Computed values

Within DFT-PBEsol, tetragonal ScTa<sub>2</sub>Ru<sub>3</sub> [P4/mmm] is found to have a density of states within about 0.2 eV of the Fermi energy of 0.683 states/eV per atom, a G<sub>Hill</sub> of 84.57 GPa, a modulus of elasticity (Hill average) of 225.3 GPa, an elastic tensor component C<sub>11</sub> of 328.8 GPa, an elastic tensor component C<sub>12</sub> of 184.6 GPa and an elastic tensor component C<sub>13</sub> of 164.8 GPa.
cubic MnFe<sub>2</sub>Al [Fm-3m] was studied in DFT (LDA) (remark: not the ground state), where its density of states within about 0.2 eV of the Fermi energy equals 0.717 states/eV per atom, its Fermi velocity averaged over the Fermi surface equals 1.033 10⁵ m/s, its spin polarization near the Fermi level equals 83.09 % and its highest spin magnetic moment among all atomic sites equals 2.005 μ_B.
Within DFT-PBEsol, tetragonal TaVCr<sub>4</sub>Ga<sub>2</sub> [I4/mmm] (remark: doubtful) is found to have a density of states within about 0.2 eV of the Fermi energy of 1.048 states/eV per atom, a spin polarization near the Fermi level of 39.08 %, a G<sub>Hill</sub> of 93.37 GPa, a modulus of elasticity (Hill average) of 238.4 GPa, an elastic tensor component C<sub>11</sub> of 249.4 GPa and an elastic tensor component C<sub>12</sub> of 120.6 GPa.
rhombohedral V<sub>2</sub>ZnN [R-3m] (with the lattice vectors of Ti<sub>2</sub>ZnN) was studied in HSE12s, where its density of states within about 0.2 eV of the Fermi energy equals 0.498 states/eV per atom and its Fermi velocity averaged over the Fermi surface equals 3.813 10⁵ m/s.
Within DFT-PBEsol, cubic AgYScAl [F-43m] is found to have a density of states within about 0.2 eV of the Fermi energy of 0.881 states/eV per atom, a Fermi velocity averaged over the Fermi surface of 2.646 10⁵ m/s, a G<sub>Hill</sub> of 30.38 GPa, a modulus of elasticity (Hill average) of 80.69 GPa, an elastic tensor component C<sub>11</sub> of 99.50 GPa and an elastic tensor component C<sub>12</sub> of 67.50 GPa.
Mg2Mn2Ti [I4/mmm] was studied in DFT (r2SCAN) (remark: doubtful), where its density of states within about 0.2 eV of the Fermi energy equals 0.594 states/eV per atom, its spin polarization near the Fermi level equals -23.41 % and its highest spin magnetic moment among all atomic sites equals 3.681 μ_B.
Within hybrid DFT (HSE06), orthorhombic TiAuZnAl [Pmmm] (with the lattice vectors of TiAuZnGa) is found to have a density of states within about 0.2 eV of the Fermi energy of 0.414 states/eV per atom and a Fermi velocity averaged over the Fermi surface of 5.677 10⁵ m/s.
Within PBEsol+D3, hexagonal Ba<sub>2</sub>Zn<sub>2</sub>SiGa [P-6m2] is found to have a density of states within about 0.2 eV of the Fermi energy of 0.570 states/eV per atom.
Within DFT (LDA), orthorhombic NbW<sub>3</sub> [Immm] is found to have a density of states within about 0.2 eV of the Fermi energy of 0.402 states/eV per atom and a Fermi velocity averaged over the Fermi surface of 7.731 10⁵ m/s.
Within r2SCAN+rVV10, monoclinic Na<sub>2</sub>NiZnO<sub>4</sub> [P2/m] (uniaxial strain ∥ [100]: -2.4%) is found to have a density of states within about 0.2 eV of the Fermi energy of 0.294 states/eV per atom, a strain energy per atom of 3.964 meV per atom and a uniaxial stress (tension positive) of -5.258 GPa.
orthorhombic WCrB<sub>2</sub> [Amm2] was studied in r2SCAN+SOC, where its density of states within about 0.2 eV of the Fermi energy equals 0.504 states/eV per atom.
Within DFT-PBEsol, rhombohedral WAl<sub>5</sub> [R32] (uniaxial strain ∥ [1-100]: +1.2%) is found to have a density of states within about 0.2 eV of the Fermi energy of 0.260 states/eV per atom, a strain energy per atom of 1.267 meV per atom and a uniaxial stress (tension positive) of 2.210 GPa.